| Crystal | Space group | System | Theory | Surface energy σ [J/m²] |
|---|---|---|---|---|
| Cu₂CdSnO₄(010) surface | No. 12 | thickness t = 8.1 Å | MACE-MPA-0 (machine-learned potential) | 0.7 |